tungsten titanium molybdenum silicide (W2TiMoSi8) (P-1); rVV10 (remark: doubtful: it includes the strain energy of another functional's geometry); energy of mixing from WMoSi4 and WTiSi4 in the C2/m structure -2.535 meV/atom